Computed values

At the r2SCAN level, LaMg$_2$PtGa intermetallic [I4mm] shows an average Bader charge of La of 1.55 e, an average Bader charge of Mg of 1.44 e, an average Bader charge of Pt of -2.66 e and an average Bader charge of Ga of -1.77 e.
At the r2SCAN level, Na2HfSe2S [C2/m] shows an average Bader charge of Na of 0.86 e, an average Bader charge of Hf of 2.20 e, an average Bader charge of Se of -1.29 e and an average Bader charge of S of -1.34 e.
At the r2SCAN level, Ca$_3$RuIn$_3$Sn$_2$ intermetallic [P$\bar{6}$2m] shows an average Bader charge of Ca of 1.35 e, an average Bader charge of Ru of -1.17 e, an average Bader charge of In of -0.08 e and an average Bader charge of Sn of -1.32 e.
At the r2SCAN level, yttrium silicide (Y$_3$Si$_2$) [P4/mbm] shows an average Bader charge of Y of 1.27 e and an average Bader charge of Si of -1.91 e.
At the r²SCAN+U level, MnO$_5$PV [P$\bar{1}$] shows an average Bader charge of Mn of 1.54 e, an average Bader charge of V of 2.01 e, an average Bader charge of P of 3.88 e and an average Bader charge of O of -1.49 e.
According to r2SCAN, Mg$_2$Rh$_3$Ga intermetallic [Cmmm] has an average Bader charge of Mg of 1.59 e, an average Bader charge of Rh of -1.23 e and an average Bader charge of Ga of 0.51 e.
According to r2SCAN, Zn3OF4 [Cc] has an average Bader charge of Zn of 1.46 e, an average Bader charge of O of -1.25 e and an average Bader charge of F of -0.78 e.
According to r²SCAN+rVV10, potassium yttrium plutonium sulfide (K$_3$Y$_2$PuS$_6$) [C2/m] has an average Bader charge of K of 0.80 e, an average Bader charge of Y of 2.03 e, an average Bader charge of Pu of 1.83 e and an average Bader charge of S of -1.38 e.
At the r2SCAN level, Sr$_6$Au$_5$Bi intermetallic [Cmmm] shows an average Bader charge of Sr of 1.37 e, an average Bader charge of Au of -1.33 e and an average Bader charge of Bi of -1.55 e.
At the r2SCAN level, CaNbRu2 [P4/mmm] shows an average Bader charge of Ca of 1.22 e, an average Bader charge of Nb of 1.25 e and an average Bader charge of Ru of -1.24 e.
At the r²SCAN+U level, Cr$_2$MnNi$_3$O$_{24}$P$_6$ [R3] shows an average Bader charge of Ni of 1.52 e, an average Bader charge of Mn of 2.11 e, an average Bader charge of Cr of 2.01 e, an average Bader charge of P of 3.89 e and an average Bader charge of O of -1.42 e.
According to r2SCAN, Co12P7 [P-6] has an average Bader charge of Co of 0.25 e and an average Bader charge of P of -0.42 e.
At the r2SCAN level, CaPd$_4$AuSn$_2$ intermetallic [R$\bar{3}$m] shows an average Bader charge of Ca of 1.34 e, an average Bader charge of Pd of -0.49 e, an average Bader charge of Au of -0.28 e and an average Bader charge of Sn of 0.46 e.
At the r2SCAN level, yttrium scandium gold silicide (YScAu$_2$Si$_2$) [P3m1] shows an average Bader charge of Y of 1.76 e, an average Bader charge of Sc of 1.64 e, an average Bader charge of Au of -1.46 e and an average Bader charge of Si of -0.24 e.
According to r2SCAN, potassium americium oxide (K$_5$AmO$_6$) [C2/m] has an average Bader charge of K of 0.83 e, an average Bader charge of Am of 2.54 e and an average Bader charge of O of -1.11 e.
At the r²SCAN+U level, Na2ZnFe(PO4)2 [P21/c] shows an average Bader charge of Na of 0.89 e, an average Bader charge of Zn of 1.45 e, an average Bader charge of Fe of 1.53 e, an average Bader charge of P of 3.86 e and an average Bader charge of O of -1.56 e.
According to r2SCAN, WNi$_4$Pd$_3$ intermetallic [I4/mmm] has an average Bader charge of W of 0.94 e, an average Bader charge of Ni of 0.02 e and an average Bader charge of Pd of -0.34 e.
According to r²SCAN+rVV10, K3AlBi2 [Ibam] has an average Bader charge of K of 0.74 e, an average Bader charge of Al of 1.27 e and an average Bader charge of Bi of -1.75 e.
According to r2SCAN, strontium tin sulfide (SrSnS$_3$) [Pnma] has an average Bader charge of Sr of 1.56 e, an average Bader charge of Sn of 1.68 e and an average Bader charge of S of -1.08 e.
According to r²SCAN+rVV10, P$_2$PtS$_6$ [C2] has an average Bader charge of Pt of 0.53 e, an average Bader charge of P of 1.25 e and an average Bader charge of S of -0.50 e.
At the r²SCAN+U level, MoO$_{12}$Sb$_4$ [I4/mmm] shows an average Bader charge of Mo of 2.37 e, an average Bader charge of Sb of 3.16 e and an average Bader charge of O of -1.25 e.
At the r²SCAN+rVV10 level, cesium rubidium indium bromide (Cs$_3$Rb$_2$InBr$_6$) [C2/m] shows an average Bader charge of Cs of 0.83 e, an average Bader charge of Rb of 0.84 e, an average Bader charge of In of 0.72 e and an average Bader charge of Br of -0.81 e.
At the r2SCAN level, LuRh4B4 [P42/nmc] shows an average Bader charge of Lu of 1.84 e, an average Bader charge of Rh of -0.36 e and an average Bader charge of B of -0.10 e.
According to r2SCAN, palladium gold arsenide (Pd$_6$AuAs) [C2/m] has an average Bader charge of Pd of -0.02 e, an average Bader charge of Au of -0.17 e and an average Bader charge of As of 0.30 e.